DFT results

unsupported 5-cation-layer Hf$_{0.5}$Zr$_{0.5}$O$_{2}$ ($\bar{1}$11) slab cleaved from the monoclinic P21/c phase, Hf and Zr in alternate planes, with 6 H2O taken up on each face per 44 Å² cell by r²SCAN+rVV10 (remark: not checked against measurements; some molecules are loosely bound and turn easily; sensitive to the arrangement of H) → interplanar spacing of cation planes 1 and 2, indexed from the surface with the higher vacuum energy level 3.147 Å, interplanar spacing of cation planes 2 and 3, indexed from the surface with the higher vacuum energy level 3.156 Å, interplanar spacing of cation planes 3 and 4, indexed from the surface with the higher vacuum energy level 3.155 Å, interplanar spacing of cation planes 4 and 5, indexed from the surface with the higher vacuum energy level 3.148 Å
unsupported 5-cation-layer HfO$_{2}$ (111) slab cleaved from the monoclinic P21/c phase, with 4 × (O replaced by NH) on each face per 49 Å² cell by r²SCAN+rVV10 (remark: not checked against measurements) → interlayer separation Δz between cation planes 1 and 2 (plane 1 at the surface, two-face average) 2.771 Å, interlayer separation Δz between cation planes 2 and 3 (plane 1 at the surface, two-face average) 2.811 Å
freestanding (211)-oriented antipolar Pbca ZrO$_{2}$ thin film with a thickness of 5 cation layers, indexed on a 10.1 × 5.3 × 5.1 Å cell, at -1.5% biaxial strain, bare by r²SCAN+rVV10 (remark: not checked against measurements) → interlayer separation Δz between cation planes 1 and 2 (plane 1 at the surface, two-face average) 3.009 Å, interlayer separation Δz between cation planes 2 and 3 (plane 1 at the surface, two-face average) 3.001 Å